1. substrate-free ultrathin HfO2 film (polar orthorhombic Pmn21 parent phase, (101) orientation, 6 cation layers), indexed on a 3.4 × 5.1 × 3.8 Å cell, with 1 × (OH⁻ added on the positive face and H⁺ added on the negative face) per 26 Å² cell, faces named by its polarization as cut: r²SCAN+rVV10 (remark: not checked against measurements; the film left that phase as it relaxed, and what it became depends on the search) average bond length of 2-fold coordinated O at the positive polar surface 1.99 Å, mean Bader partial charge on oxygen atoms bridging 2 cations at the face toward which the polarization points -1.28 e, average bond length of 4-fold coordinated O at the positive polar surface 2.20 Å, mean Bader partial charge on oxygen atoms bridging 4 cations at the face toward which the polarization points -1.36 e, average bond length of OH coordinated to 2 cations on the positively polarized surface 2.22 Å, average Bader charge of OH coordinated to 2 cations on the positively polarized surface -0.70 e
2. reduced-density amorphous InGaZnO4 (ρ = 4.75 g cm⁻³), Zn atom (bonded to 3 O at 1.85 to 1.89 Å), melt-quench model no. 1, without defects: HSE06 on r²SCAN geometries (remark: such values missed their lab check; a learned potential made the glass) zinc-67 quadrupolar coupling C_Q 59.4 MHz
3. gaseous SiF4: PBE0-D3(BJ) d(Si-F) 1.56 Å
4. glassy Na2Si2O5, reaction Si-O + H2O → Si-OH + H-O of one molecule with one Si-O bond, local environment of one typical 1.63 Å bond: 4 O around the attacked Si, 2 Si and 1 Na around the leaving O, whose remaining bonds make 117° and 122° with that bond: transition-state theory on r²SCAN+rVV10 (remark: not checked against measurements; a learned potential made the glass; other bonds change too; the search is unsure in glasses with a metal; the highest of 2 saddles; includes the molecule's move from another atom, where it may react more easily; rough, as the saddle's unstable mode wasn't resolved; a higher saddle may lie on the way; no tunnelling or back reaction) log10 rate coefficient (s⁻¹, molecule already at the bond, 400 °C) -3.6, log10 rate coefficient (s⁻¹, molecule already at the bond, 900 °C) 3.2
5. Pca2₁ ZrO2 with 12.5% Er on cation sites, compensated by vacancies on 3.12% of O sites, fully relaxed Zr28Er4O62 supercell, one special quasi-random structure: HSE06 (remark: a more distorted form of the stress-free polar phase is lower) average low-frequency dielectric constant at constant strain 24.7, long-axis (a) static dielectric constant, strain-clamped 20.4, constant-strain static dielectric constant, b-axis component 24.9, static relative permittivity εr along the polar c-axis at constant strain 28.8
6. IrO3 adsorbed on the Ir (211) facet: rev-vdW-DF2 vibrational zero-point energy change accompanying adsorption 0.03 eV, q_Bader(ads) -1.07 e, ΔWF on adsorption, 1.09 nm² per adsorbate 0.26 eV, highest harmonic vibrational frequency of the adsorbate 673 cm^-1
7. free pair of neutral zinc and rhodium atoms, lowest state found, V(r)/(Z_1Z_2e²/4πε_0r): scalar-relativistic r²SCAN (remark: not checked against measurements) ratio of the interatomic potential to the unscreened nuclear Coulomb repulsion at 2.2 Å -0.000113
8. free pair of neutral tellurium and rhenium atoms, lowest-lying state found, measured from the free-atom dissociation limit: scalar-relativistic r²SCAN (remark: not checked against measurements; lacks spin-orbit coupling, which matters here) energy relative to the separated atoms at R = 1.8 Å 7.345 eV, energy relative to the separated atoms at R = 2 Å 0.641 eV, energy relative to the separated atoms at R = 2.2 Å -2.252 eV, energy relative to the separated atoms at R = 2.4 Å -3.085 eV
9. Al2Cl6 adsorbed on bare Cu(111), coverage 1.14 per nm², intact: r²SCAN+rVV10 (remark: this method missed its lab check; partly dissociated, with a bond stretched by over 18%; at best metastable, as a reacted form is lower in r2SCAN+rVV10) adsorption energy E_ads (negative = exothermic) -1.77 eV
10. hydrogenated amorphous silicon carbonitride (SiCN:H) with 39% H (modelled as Si36N22C28H54), reaction Si-C + H2O → Si-OH + H-C of one molecule with one Si-C bond, at one 1.9 Å bond picked as typical, with the attacked Si bonded to 1 N and 3 C, and the leaving C to 1 H and 3 Si at angles of 104°, 110° and 121° to the bond, before the molecule comes: r²SCAN+rVV10 (remark: the glass is a bond-switching model) Bader atomic charge Q of the attacked silicon centre 2.82 e, leaving C Bader charge -2.09 e
11. gallium arsenide (GaAs), Ga-site Sn: DD-RSH-CAM + a hydrogenic model with r²SCAN's band mass (remark: spin-orbit coupling matters here, and is left out; this method missed its lab check) trap level Et − Ev (+/0) 1.57 eV, trap depth Ec − Et (+/0) 0.00 eV [expt.: GaAs (zincblende, F-43m): defect level below the conduction band = 0.006 eV (for Sn, donor)]
12. antipolar orthorhombic (Pbca) Hf0.5Zr0.5O2 with Cd on 6.25% of the cation sites and compensating vacancies on 3.12% of the O sites, stress-free, one quasi-random Hf15Zr15Cd2O62 cell: PBEsol (remark: not checked against measurements) computed band gap (counting any defect levels) 3.30 eV
13. Si (Fd-3m) with Sb on 1.85% of the Si sites (9.2×10²⁰ cm⁻³), periodic array of neutral dopants, at the undoped r2SCAN lattice, no spin-orbit coupling: r2SCAN (remark: the same calculation in HSE06 missed its lab check) computed doping-induced band gap change between the host-like band edges -0.019 eV
14. NH3 on GaN(0001) carrying Cl at a 3:4 ratio to the top Ga atoms, coverage 0.95 per nm², reacted: its N on 1 Ga, Cl came loose from the slab, and in the surface 4 Ga-Cl bonds opened and 1 Ga-Cl bond formed: ωB97M-V//r²SCAN+rVV10 (remark: not checked against measurements; the slab has an unscreened polarization field; other products may be lower) reactive adsorption energy E_ads vs. gas-phase adsorbate (more negative = stronger binding) -1.54 eV
15. amorphous In-Ga-Zn oxide (In:Ga:Zn = 1:1:2), O atom (bonded to 2 In and 2 Zn; 3.05 Å from the defect) (the higher in coupling of 2 such) at an O vacancy (charge 0; the missing O was bonded to 1 In, 1 Ga and 2 Zn; nearest metals In at 1.5 Å, Zn at 2.2 Å, Zn at 2.3 Å, Ga at 2.7 Å and Zn at 3.5 Å): HSE06 on r²SCAN geometries (remark: such values missed their lab check; a learned potential made the glass) nuclear quadrupole coupling constant C_Q of ¹⁷O 2.07 MHz
16. amorphous HfO2/monolayer MoS2 stack, O dangling bond (backed by one Hf) (charge +1; 2.4 Å into the amorphous HfO2 from the interface; nearest its centre are O at 0.0 Å, O at 1.4 Å and Hf at 2.0 Å) in a stack: PBEsol on HSE06+D3(BJ) geometries (remark: atoms' shifts narrowly missed their lab check; one small model of the interface; atoms move off their sites) defect-induced initial-state O 1s binding-energy shift for one atom 3.4 Å from the defect center (higher-valued of 2 site types at that distance) 0.17 eV, defect-induced initial-state O 1s core-level shift for one atom 3.5 Å from the defect center 0.03 eV, initial-state ΔBE(O 1s) due to the defect (single atom, lower ΔBE of 2 site types 3.6 Å from defect center) 0.19 eV, defect-induced initial-state O 1s binding-energy shift for one atom 3.6 Å from the defect center (higher-valued of 2 site types at that distance) 0.34 eV
17. rhombohedral BTO (R3m, No. 160), Ba-site Fe, under the most favourable growth conditions for the dopant, Δμ_Fe = 0 eV and Δμ_Ba = -4.01 eV relative to the elemental phases: r²SCAN with HSE06 band edges (remark: a lower state may be missing; the defect may not keep this charge in a larger cell; not checked against measurements) formation energy (charge -1, Fermi level at VBM) 5.88 eV
18. bixbyite indium(III) oxide, O-site Se: r²SCAN with HSE06 band edges zero-phonon line (ZPL) for hole capture at q = 0 1.49 eV, reorganization energy for hole capture by the q = 0 defect 0.70 eV, mean phonon energy of the q → q + 1 hole-capture transition with q = 0 37 meV, lower-bound Huang-Rhys factor for capture of a hole by the defect with charge 0 18.7, classical hole capture barrier (q = 0) 0.23 eV, emission FWHM at 300 K for hole capture in charge state 0 0.48 eV
19. hydroxylated MgO(111) (13.1 bridging OH/nm²), surface Mg atom (bonded to 5 O, and to N of the adsorbate; 1.1 Å below the adsorbate-free surface's top heavy atom; one of 3 alike) beside the adsorbed product of the step OH* + aniline → NHPh* + H2O, adsorbate coverage of 1.09 per nm²: PBEsol ΔSCF on r²SCAN+rVV10 geometries (remark: the product may have lower forms) Mg 2p3/2 binding energy shift relative to the substrate peak 0.10 eV
20. Ga5CoY (P4/mmm, No. 123), r²SCAN geometry: LAK + Boltzmann transport with a constant mean free path (remark: the same calculation in r2SCAN missed its lab check; the mean Hall coefficient's sign depends on the scattering that is assumed) ordinary Hall coefficient R0 at 295 K in a weak field parallel to a (negative for electron-like carriers) 1.91 ×10⁻¹⁰ m³/C, 295 K low-field ordinary Hall coefficient (B along c, electrons negative, holes positive) -1.87 ×10⁻¹⁰ m³/C, ordinary ⟨RH⟩ (295 K, B → 0, orientation average) 0.648 ×10⁻¹⁰ m³/C
21. amorphous In-Ga-Zn-O (In:Ga:Zn = 10:1:1), O atom (bonded to 4 In; 3.76 Å from the defect) at interstitial H (charge -1; as a hydroxyl; nearest metals In at 2.6 Å, Zn at 2.6 Å, In at 2.7 Å, In at 2.8 Å and Zn at 2.9 Å): r2SCAN (remark: not checked against measurements; a learned potential made the glass; it may ionize in a larger cell; metals trap two of the electrons, and in HSE06 such forms are almost never as stable as charge +1; without the cell's charged background, about 0.2 eV higher per unit of positive charge; with the core hole its sign may differ) initial-state O 1s binding energy relative to the average for oxygen in the defect-free film -0.04 eV, initial-state O 1s core-level binding energy shift relative to the same atom in the defect-free structure -0.07 eV
22. free pair of neutral lithium and titanium atoms, energies in the center-of-mass system, collision at zero impact parameter, lowest state found: scalar-relativistic r²SCAN (remark: not checked against measurements; r2SCAN's free Ti atom has a configuration that isn't the lowest in CCSD(T)) distance of closest approach r0 at E = 1 eV 1.760 Å, distance of closest approach r0 at E = 3 eV 1.470 Å, distance of closest approach r0 at E = 10 eV 1.149 Å, distance of closest approach r0 at E = 30 eV 0.901 Å, distance of closest approach r0 at E = 100 eV 0.629 Å
23. hcp lead (P6_3/mmc, No. 194): r2SCAN (remark: not checked against measurements; the phonons aren't converged; the lattice has imaginary phonons at 295 K in one or more functionals) (ρ₀λ)_a, constant mean free path 9.02 ×10⁻¹⁶ Ω m², resistivity–mean free path product for transport along c, constant-λ approximation 7.82 ×10⁻¹⁶ Ω m², direction-averaged ρ₀λ product (constant mean free path approximation) 8.58 ×10⁻¹⁶ Ω m²
24. TaF5 on the bare RuAl(110) surface, undissociated, 1.00 molecules/nm²: r²SCAN+rVV10 shortest Ta_ads–Al_surf bond distance 3.16 Å, shortest Ta_ads–Ru_surf bond distance 2.71 Å, shortest F_ads–Ru_surf bond distance 2.26 Å, shortest F_ads–Al_surf bond distance 1.84 Å, largest change in Ta-F bond length on adsorption 0.289 Å
25. amorphous In-Ga-Zn oxide (In:Ga:Zn = 2:1:1), O atom (bonded to 2 Ga and 2 Zn; 3.06 Å from the defect) at interstitial H (charge -1; as a hydroxyl; nearest metals Ga at 2.3 Å, Ga at 2.4 Å, Zn at 2.6 Å, Zn at 2.6 Å and Zn at 2.6 Å): r2SCAN (remark: not checked against measurements; a learned potential made the glass; it may ionize in a larger cell; metals trap two of the electrons, and in HSE06 such forms are almost never as stable as charge +1; without the cell's charged background, about 0.2 eV higher per unit of positive charge; with the core hole its sign may differ) initial-state O 1s binding energy relative to the average for oxygen in the defect-free film 0.83 eV, initial-state O 1s core-level binding energy shift relative to the same atom in the defect-free structure -0.13 eV
26. α-cristobalite SiO2(101) slab terminated by 4.9 single Si–OH groups per nm² of surface, etch step (*O)SiF3 + HBr(g) → *OH + SiBrF3(g) (HBr breaking the last Si-O back bond; once the site has reacted with 2 HF), cell area 1.63 nm²: HSE06-D3(BJ)//r²SCAN+rVV10 with a ωB97M-V cluster correction (remark: r2SCAN+rVV10 missed its lab check on barriers; a higher saddle may lie on the way; the saddle covers only a later part of the step) activation energy barrier with the start of the path taken as zero 1.28 eV, transition-state energy relative to the separated reactants 1.03 eV, overall activation energy (maximum energy rise from any state to any later state, desorption included) 1.28 eV
27. an extra Mo atom in amorphous GeSe2, Fermi level at mid-gap: r²SCAN+rVV10 on r²SCAN geometries (remark: not checked against measurements; a learned potential made the glass; no lower charge was tried; the guest binds to a flaw of the glass in some cells) q of the most stable charge state 0.00 e
28. amorphous Si3N4 with NH2 and NH surface densities of 4.3 and 4.3 nm⁻², etch step (*N)3Si(NH2) + H2O(g) → (*N)3Si(OH) + NH3(g) (H2O replacing NH2), scission of the 1.72 Å bond at the Si with starting Si-N bonds of 1.72, 1.75, 1.77 and 1.77 Å, in-plane cell area 1.16 nm²: transition-state theory on HSE06-D3(BJ)//r²SCAN+rVV10 (remark: r2SCAN+rVV10 missed its lab check on barriers; its edge-sharing tetrahedra may be unusually reactive; one patch of a glass that a learned potential made; one site of one small amorphous model; the surface is metastable, as it has a lower form) log10 of the reaction rate per free site in s⁻¹ from the gas phase at 1 Torr and 250 °C -8.5, log10 of the reaction rate per free site in s⁻¹ from the gas phase at 1 Torr and 600 °C -4.5, log10 of the forward rate constant (s⁻¹) at 25 °C, starting from the adsorbed reactant -16.3, log10 of the forward rate constant (s⁻¹) at 250 °C, starting from the adsorbed reactant -4.3, log10 of the forward rate constant (s⁻¹) at 600 °C, starting from the adsorbed reactant 2.1
29. bare AlN(10-10), Cl atom (bonded to Mo, and to Al of the surface) of intact adsorbed MoO2Cl2, coverage 1.08 per nm²: HSE06 ΔSCF on r²SCAN+rVV10 geometries (remark: its lab check passed, but had no case like this; partly dissociated, with a bond stretched by over 18%; at best metastable, as a reacted form is lower) Cl 2p3/2 XPS binding energy referred to the vacuum level of the surface before adsorption and calibrated to a single measured peak 204.20 eV
30. gas-phase dissociation GeH2(NCMe) → GeH2 + MeCN, NCMe: acetonitrile: PBE0-D3(BJ)//ωB97X-D3(BJ) (remark: not checked against measurements) D_0 0.76 eV
31. an O vacancy near the interface of monoclinic HfO2(001) on amorphous SiO2, 0.2 Å into the monoclinic HfO2 from interface 1: r2SCAN (remark: one site in one model; the same calculation in HSE06 missed its lab check) trap energy above the monoclinic HfO2 valence band, 0/-1 transition 4.47 eV
32. reaction AlH3(N(CH3)3)* → AlH3* + N(CH3)3* on Al-terminated θ-CuAl2(001) precovered with 21.9 Cu per nm², supercell area of 1.46 nm²: harmonic transition-state theory on rev-vdW-DF2 (remark: this method missed its lab check on clean surfaces' barriers; the layer has a lower arrangement that the search missed; the barrier may be far too high, as the path may not begin at the reactant's lowest pose; the surface itself rearranges; counts from the reactant's rearranged layer; the top may be too high, as its layer is in a higher form than the reactant's; the layer is metastable; may be too fast, as any rise to the separated fragments isn't counted) log10 of the reactive sticking coefficient at 300 °C 0.0